crystal & symmetry & functional & calculated band gap [eV] \\
\hline
Al$_{2}$B$_{3}$N$_{5}$ & Imm2, no. 44 & hybrid DFT (HSE06) & 4.5 \\